(10$\bar{1}$0) NiCu$_2$Al$_3$ surface [P$\bar{3}$m1, No. 164], 14.3 Å film by GGA-PBE => work function φ 4.54 eV
Mg$_3$Zn$_4$S$_6$Se [P1, No. 1], neutral Zn monovacancy (site 1 of 4), 28-atom cell, from the pure elements by SevenNet-l3i5+D3(BJ) (machine-learned potential) => ΔE$_f$ 4.13 eV
β-Si$_3$N$_4$ [P6$_3$/m, No. 176], N-site S (site 2 of 2), 1 in 16 by GGA-PBE (remark: doubtful) => total spin magnetic moment of the cell 0.159 μB, largest local spin magnetic moment μ$_{spin}$ 0.010 μB
Ga$_5$AlN$_5$P [P3m1, No. 156] by PBEsol+D3(BJ) => electronic DOS in a window of about ±0.4 eV centered on the Fermi energy 0.056 states/eV per atom
NbV$_2$Si$_6$ [C222, No. 21] by PET-OMAD-S (machine-learned potential) => atomic volume 13.1 Å3/atom
IrNi3Ge2Si2 [Pm] by GGA-PBEsol => electronic DOS in a window of about ±0.4 eV centered on the Fermi energy 0.304 states/eV per atom
(110) Ba$_2$S$_3$ surface [I4$_1$md, No. 109], 8.6 Å film by GGA-PBEsol (remark: doubtful: it includes the strain energy of another functional's geometry) => surface energy 0.40 J/m^2
YSc$_2$N$_3$ [C2/m, No. 12] by PET-OMat-S (machine-learned potential) => G$_{VRH}$ 132.2 GPa, isotropic Young's modulus in the Voigt–Reuss–Hill (VRH) scheme 316.0 GPa, Poisson's ratio (Hill) 0.196, v$_L$ (polycrystal) 8.499 km s⁻¹, transverse wave speed c$_T$ in a polycrystalline solid 5.228 km s⁻¹, Debye temperature Θ$_D$ from the average sound velocity 737.3 K
CaLaCd$_2$ [Fm$\bar{3}$m, No. 225], neutral Ca-on-La antisite defect, 32-atom cell, from the pure elements by GGA-PBEsol => ΔE$_f$ 0.12 eV
(001) Sr surface [Im$\bar{3}$m, No. 229], 16.3 Å film by r²SCAN+rVV10 => work function φ 2.60 eV [experiment: Sr (Fm-3m): work function 2.74 eV (approximate, photoelectric threshold)]
half-Heusler YNiBi [F-43m], neutral N interstitial, 24-atom cell, from the pure elements by PET-OMat-S (machine-learned potential) => ΔE$_f$ 1.04 eV
Sr$_2$NiTeO$_6$ [I4/m, No. 87] by GGA-PBEsol (remark: not the ground state) => unit cell dimension a 5.514 angstrom, cell length c 8.071 angstrom
SnSiGeC [Pmm2, No. 25] by GGA-PBE => electronic DOS in a window of about ±0.4 eV centered on the Fermi energy 0.304 states/eV per atom
Mg4ZnO5 [R-3m], neutral O vacancy (site 3 of 3), 40-atom cell by GGA-PBEsol => calculated widest band gap in the vicinity of the Fermi level 2.041 eV, calculated highest occupied to lowest unoccupied eigenvalue gap 2.041 eV
HfZr$_2$SnO$_8$ [P$\bar{1}$, No. 2] by SevenNet-l3i5 (machine-learned potential) => bulk modulus B$_0$ 196 GPa
(11$\bar{2}$0) ordered AlP$_{0.2}$As$_{0.8}$ surface [R3m, No. 160], 4.0 Å film by GGA-PBEsol (remark: doubtful: it includes the strain energy of another functional's geometry) => surface energy 0.73 J/m^2
Si$_2$CGe [R3m, No. 160] by r²SCAN (remark: doubtful: it includes the strain energy of another functional's geometry) => formation enthalpy 0.31 eV per atom
ordered GeS$_{0.5}$Te$_{0.5}$ [Cm, No. 8], Ge-site Cu (site 4 of 4), 1 in 16 by GGA-PBEsol => energy of substitution 0.49 eV
Sb3GaSe4Te2, neutral Sb-on-Te antisite (site 2 of 2) in a sheet, 20-atom cell by r²SCAN (remark: doubtful: the moment doesn't fit the electron count, so bands are partly filled on this k-mesh) => total spin magnetic moment of the cell 0.556 μB, largest local spin magnetic moment μ$_{spin}$ 0.126 μB
HfSn3O8 [C222], neutral Sn vacancy (site 2 of 2), 36-atom cell, from the pure elements by r²SCAN+rVV10 (remark: doubtful: it includes the strain energy of another functional's geometry) => ΔE$_f$ 12.79 eV
(100) Ga$_3$NSb$_2$ surface [I$\bar{4}$m2, No. 119], 3.9 Å film by GGA-PBEsol => surface energy 0.32 J/m^2
CoCu [P6$_3$/mmc, No. 194] by GGA-PBEsol => wavenumber of the lowest-lying optical phonon at the Brillouin zone centre (negative if imaginary) 91.87 cm⁻¹
(11$\bar{2}$0) alpha-MnTe surface, 8.4 Å film by SevenNet-l3i5 (machine-learned potential) (remark: not the ground state) => surface energy 0.47 J/m^2
TiSnSe$_4$ [P2/m, No. 10] by PBE+D3(BJ) => avg. interlayer spacing 5.841 angstrom
Nb$_5$MoN$_6$ [P$\bar{6}$m2, No. 187] by LDA => unit cell dimension a 2.935 angstrom, cell length c 16.38 angstrom
ordered KTa$_{0.5}$Nb$_{0.5}$O$_3$ [Amm2, No. 38], neutral O self-interstitial, 30-atom cell by r²SCAN => maximum host-atom displacement Δr$_{max}$ 0.700 angstrom
WMoTe4 [P-6m2], neutral H interstitial, 24-atom cell by rev-vdW-DF2 => calculated widest band gap in the vicinity of the Fermi level 0.627 eV, calculated highest occupied to lowest unoccupied eigenvalue gap 0.000 eV
Ca2BiNbO6 [Amm2], Pb substituting for Ca, 1 in 8 by r²SCAN+rVV10 (remark: doubtful: it includes the strain energy of another functional's geometry) => energy of substitution 4.10 eV
MoSSe [Cm, No. 8], nanosheet, 1 layer by HSE06@PBE => calculated smallest direct gap 2.010 eV
(100) TiVO$_4$ surface [Pmn2$_1$, No. 31], 8.7 Å film by r²SCAN => work function φ 4.68 eV
ScRu, thin (110)-oriented layer, about 9 Å thick by GGA-PBEsol => electronic DOS in a window of about ±0.2 eV centered on the Fermi energy 0.949 states/eV per atom
(11$\bar{2}$0) MoRu surface [P$\bar{6}$m2, No. 187], 8.2 Å film by PET-MAD-S 1.6 (machine-learned potential) => surface energy 2.84 J/m^2